Computed values

compound	symmetry	functional	ε∞ (r2SCAN)
orthorhombic Li2SnTeO6	Pnn2, No. 34	r2SCAN	3.52
orthorhombic Ca2SnS4	Ama2, No. 40	r2SCAN	5.24
ZnTiWO6	R3	r2SCAN	5.51
Cs2Pb2O3	R3m	r2SCAN	3.79